Computed values

formula  space group  system  method  remark  result  measured
Ga4Ni4La3(310) slab  I-43m  -  r2SCAN meta-GGA  -  surface energy 1.31 J/m2  -
SnGe7  P-43m  -  r2SCAN meta-GGA  -  net magnetic moment 0.00 μB/atom  -
Ru3CoCa2Ge4  P-4m2  -  r2SCAN meta-GGA  -  largest atomic moment 0.68 μB; magnetisation 0.00 T; size of the spin polarisation at Fermi level 0.00 %; lead of parallel spins over the best other order -6 meV per magnetic atom  -
AlDy  Pm-3m  -  ab initio molecular dynamics (r²SCAN, at a learned potential's melting point)  -  volume of the crystal at the calculated melting point, by ab initio dynamics 24.33 Å³ per atom  -
itsiite (CaBa2Si4B2O14)  -  (001) surface plane  r2SCAN meta-GGA  may be polar  surface energy 1.24 J/m2  -
ZrZnN2  R-3m  -  r2SCAN meta-GGA  -  density 6.77 g/cm³; energy above competing phases 106 meV/atom; cohesive energy 5.20 eV/atom  -
SrMn4O8  C2/m  -  HSE06 hybrid DFT  -  volume 13.7 Å³/atom  -
VAgP2S6  P1  -  HSE06 hybrid DFT  -  calculated least direct gap 1.88 eV  -
YNiO3  Pnma  (301) surface  r2SCAN meta-GGA  -  surface energy 1.59 J/m2  -
ZrAg4Se4  I-42m  -  HSE06 hybrid DFT  -  calculated least direct gap 2.38 eV; calculated band gap with spin-orbit coupling 1.86 eV  -
Ni4SrO8(01-12) slab  R-3m  -  r²SCAN+U  -  surface energy 0.84 J/m2  -
Al4BaSe7(012) slab  Pc  -  r2SCAN meta-GGA  -  surface energy 0.43 J/m2  -
Sn4TeSe3  Pm  -  r²SCAN+rVV10  -  bulk modulus 29 GPa  -
LiNbO3-type zinc tin trioxide  R3c  -  AFQMC on cohesion (with the RPA's size correction)  -  cohesive energy by AFQMC 4.42 eV per atom; share of the cohesive energy that comes from correlation 44.3 %  -
Cr3Mg2O8  P6_3mc  -  HSE06 hybrid DFT  -  calculated band gap 2.09 eV  -
BaAl2O(BO3)2  R32  -  AFQMC on cohesion (with the RPA's size correction)  -  cohesive energy by AFQMC 6.46 eV per atom; share of the cohesive energy that comes from correlation 27 %  -
metallic lead (Pb)  Fm-3m  (111) surface plane  r2SCAN meta-GGA  -  surface energy 0.32 J/m2  Pb (fcc, Fm-3m): mean surface energy 0.61 J/m² (best value, extrapolated to 0 K)
LiNaS  P4/nmm  -  r2SCAN meta-GGA  -  density 1.98 g/cm³; energy above competing phases -10 meV/atom; cohesive energy 3.27 eV/atom  -
LiRb2SbCl6  Fm-3m  -  r2SCAN meta-GGA  -  net magnetic moment 0.00 μB/atom  -
Mn2GeI6  P-31m  -  r²SCAN+U+rVV10  -  shear modulus 10 GPa; Young's modulus 26 GPa  -
CrGeSbO6(210) slab  P4_2nm  -  r²SCAN+U  may be polar  surface energy 1.64 J/m2  -
SnSrLi2Te4  I-42m  -  r²SCAN+rVV10  -  calculated band gap 0.74 eV  -
SnTi3  Pm-3m  -  DFT (PBEsol)  -  shear modulus 40 GPa; Young's modulus 108 GPa  -
Al2CoZr6  P-62m  species: H2, start: crystal  DFT (PBEsol)  -  energy given off on taking up H2 1.93 eV per molecule; mass that the first step takes up as H2 1.12 %  -